Simulation summary

crystal & symmetry & functional & energy of mixing from Bi and As in the R-3m structure [meV/atom] \\
\hline
BiAs7 & R3m & DFT (PBEsol) & 46.26 \\